First-principles data

Calculations on the SiCl(CH3)3 + N2H4 → SiCl(CH3)2(NHNH2) + CH4 protolysis transition state in the gas phase (S = 0 pathway) with ωB97X-D3(BJ) yield a magnitude of the imaginary wavenumber of 1256 cm^-1, a Si–H distance for the extra bond between the two reactants of 1.80 Å, a Mayer bond order (MBO) of the additional Si–H bond linking the reactants of 0.18 and a q_Hirshfeld (first reactant fragment) of -0.03 e.